{"formula": "intermetallic ZnCu", "sg": "P4mm", "case": "same cell size and shape as MgCu", "xc": "PW91", "remark": "doubtful", "DOS within ~0.2 eV of EF [states/eV per atom]": 0.296}
{"formula": "Hf2Zr3CN4", "sg": "I4mm", "xc": "revTPSS", "DOS within ~0.2 eV of EF [states/eV per atom]": 0.305}
{"formula": "KTiOSe", "sg": "Pmm2", "xc": "DFT (LDA)", "DOS within ~0.2 eV of EF [states/eV per atom]": 0.599, "avg. Fermi velocity vF [10⁵ m/s]": 2.082, "DOS spin polarization near EF [%]": 88.64, "largest atomic spin magnetic moment [μ_B]": 0.913}
{"formula": "GaAlNP", "sg": "Pmm2", "case": "+2% equibiaxial strain in (001), other strain components zero", "xc": "DFT-PBE", "remark": "doubtful", "DOS within ~0.2 eV of EF [states/eV per atom]": 0.026}
{"formula": "strontium nickel arsenide SrNi2As2", "sg": "I4/mmm", "xc": "DFT-r2SCAN", "DOS within ~0.2 eV of EF [states/eV per atom]": 0.611}
{"formula": "CGeSi4", "sg": "P3m1", "xc": "DFT-r2SCAN", "remark": "doubtful", "DOS within ~0.2 eV of EF [states/eV per atom]": 0.065}
{"formula": "intermetallic TiTaMo6", "sg": "P4/mmm", "case": "under 6 GPa pressure", "xc": "revPBE", "DOS within ~0.2 eV of EF [states/eV per atom]": 0.569}
{"formula": "intermetallic WAg", "sg": "Cmmm", "xc": "DFT-r2SCAN", "remark": "doubtful", "DOS within ~0.2 eV of EF [states/eV per atom]": 0.610, "avg. Fermi velocity vF [10⁵ m/s]": 6.091}
{"formula": "osmium technetium oxide OsTcO6", "sg": "P4/mmm", "case": "uniaxial strain ∥ [001]: +1.5%", "xc": "DFT-PBEsol", "DOS within ~0.2 eV of EF [states/eV per atom]": 0.302, "strain-induced change in total energy [meV per atom]": 4.946, "axial stress under uniaxial loading (tensile positive) [GPa]": 8.196}
{"formula": "zirconium aluminum carbide Zr5Al2C3", "sg": "R-3m", "xc": "DFT-PBE", "DOS within ~0.2 eV of EF [states/eV per atom]": 0.304}
{"formula": "titanium cobalt silicide TiCoSi", "sg": "P-62m", "case": "biaxially strained by -3% in the (0001) plane", "xc": "SCAN", "DOS within ~0.2 eV of EF [states/eV per atom]": 0.521}
{"formula": "bismuth iron sulfide BiFeS3", "sg": "R3m", "case": "under 8 GPa pressure", "xc": "revPBE", "DOS within ~0.2 eV of EF [states/eV per atom]": 0.628, "DOS spin polarization near EF [%]": -26.73, "largest atomic spin magnetic moment [μ_B]": 1.401}